[r²SCAN+U and HSE06] MgFeV(P2O7)2 (P1) (remark: signs depend on the cell's orientation): piezoelectric strain coefficient (d31) = 1.8 pC/N, piezoelectric strain coefficient (d32) = 0.3 pC/N, piezoelectric strain coefficient (d33) = 0.1 pC/N, piezoelectric strain coefficient (d34) = -1.4 pC/N, piezoelectric strain coefficient (d35) = 1.3 pC/N, piezoelectric strain coefficient (d36) = 1.2 pC/N
[r²SCAN and HSE06] MnGa2SeS3 (P1, #1) (remark: signs depend on the cell's orientation): piezoelectric strain coefficient (d11) = -0.5 pC/N, piezoelectric strain coefficient (d12) = 0.5 pC/N, piezoelectric strain coefficient (d13) = 0.0 pC/N, piezoelectric strain coefficient (d14) = 2.4 pC/N, piezoelectric strain coefficient (d15) = 0.3 pC/N, piezoelectric strain coefficient (d16) = 0.1 pC/N